intermetallic Ca3MgSn12 in P4/mmm, No. 123 by r²SCAN -> reflectance (λ = 450 nm) 80 %, reflectance (λ = 550 nm) 85 %, reflectance (λ = 633 nm) 85 %, reflectance (λ = 650 nm) 85 %
Bi2MgPdO6 in P21/c by r²SCAN -> dNN(Pd–O) 2.00 angstrom, dNN(Mg–O) 2.08 angstrom, dNN(Bi–O) 2.34 angstrom
NaAg2AcCl6 in R3 by r2SCAN+rVV10 shifted to the HSE06 gap -> direct absorption edge (α = 1 μm⁻¹) 5.22 eV, theoretical onset energy in excess of the band gap Eg 1.25 eV, direct absorption edge (α = 10 μm⁻¹) 5.62 eV, coefficient of direct absorption for 589 nm light 0.00 per μm, ideal solar cell efficiency for a 0.5 μm thick absorber with direct absorption only 0.0 %
intermetallic Fe2CoSn in F-43m, No. 216 by r²SCAN -> bulk modulus B 154 GPa
potassium sodium chloride KNaCl2 in R-3m, No. 166 by r2SCAN+rVV10 -> formation energy relative to the convex hull 18 meV per atom, cohesive energy per atom 3.37 eV atom⁻¹, crystal density 2.15 g/cc [experiment: Na0.5K0.5Cl (alloy, Fm-3m): density = 2.0368 g/cm³ (directly measured bulk density, includes Schottky defects)]
Hf4InC2Bi in P-6m2 by r²SCAN -> free-carrier plasma energy without interband screening 4.44 eV, minimum unscreened plasma energy over polarizations 1.96 eV, first (lowest) plasmon energy 16.58 eV, Q_LSP (−ε′/ε″) at 633 nm 0.06, total solar absorptance of an opaque surface 43 %, daylight transmission at 10 nm thickness 28 %
intermetallic Co8Au in I4/mmm, No. 139 by r²SCAN -> nearest-neighbour spacing d(Co–Co) 2.38 angstrom, dNN(Co–Au) 2.61 angstrom
palladium gallium arsenide Pd2GaAs in P21/c, No. 14 by r²SCAN -> electron occupation of the 4d subshell per palladium atom 9.2, normalized first moment of the occupied Pd 4d projected density of states about EF -3.73 eV, electron occupation of the 4s subshell per gallium atom 1.2, normalized first moment of the occupied Ga 4s projected density of states about EF -6.71 eV, electron occupation of the 4p subshell per gallium atom 2.0, normalized first moment of the occupied Ga 4p projected density of states about EF -3.70 eV
intermetallic Nb2VIr in Ama2, No. 40 by r²SCAN -> Im ε_inter at ħω = 3 eV 18, Im ε_inter at ħω = 5 eV 14
RhAu3Zn6 in P21/m by r²SCAN -> density of states at the Fermi energy 0.26 per eV per atom
intermetallic Y3ScRu8 in R3m, No. 160 by r²SCAN -> density of states at the Fermi energy 0.86 per eV per atom
chromium manganese iron antimonide CrMnFeSb in F-43m, No. 216 by r²SCAN -> Cr-projected spin moment magnitude from a calculation with spin-orbit coupling 3.10 Bohr magnetons, Mn-projected spin moment magnitude from a calculation with spin-orbit coupling 3.64 Bohr magnetons, Fe-projected spin moment magnitude from a calculation with spin-orbit coupling 1.65 Bohr magnetons, total ms (with SOC) 2.00 μB per formula unit
radium magnesium ruthenium hydride RaMg2RuH8 in P42/mmc, No. 131 by r²SCAN -> in-plane electron effective mass m*ab 0.50 m_0, electron mass parallel to the c-axis 1.4 m_0
Ba6PtZn in P-31c by r²SCAN -> total ms (with SOC) 0.27 μB per formula unit
titanium gallium germanide Ti12Ga3Ge in Pmmm, No. 47 by r²SCAN -> magnetic moment 0.08 μB/atom
intermetallic Ti2VAl in Fm-3m, No. 225 by r²SCAN -> Im ε_inter at ħω = 3 eV 20, Im ε_inter at ħω = 5 eV 6.8